DFT results

C on O's site with added H near the interface of amorphous SiO2 on amorphous InGaZnO4 (model 2), 1.9 Å into the amorphous InGaZnO4 from interface 1 by r²SCAN (remark: one site in one model; includes a wider rearrangement of the stack; an unsure charge correction; the passivant doesn't stay bonded at the defect; binding against interstitial H probably comes from the glass's unlike sites, not an attraction; its depth differs with its charge; not checked against measurements) => binding energy (positive if bound) relative to interstitial H 5.0 Å into the amorphous InGaZnO$_4$, Fermi level at mid-gap of amorphous InGaZnO$_4$ 0.23 eV